{"formula": "Na4Cu3Cr6Se12", "sg": "#1", "xc": "r2SCAN+rVV10", "volume [Å³ per atom]": 19.4}
{"formula": "Lu4Co3", "sg": "I-43d", "xc": "DFT-r2SCAN", "volume [Å³ per atom]": 19.0}
{"formula": "K2SnSe3", "sg": "#2", "xc": "DFT-HSE06", "volume [Å³ per atom]": 34.9}
{"formula": "La2RuI2", "sg": "#164", "xc": "DFT-PBE", "volume [Å³ per atom]": 38.1}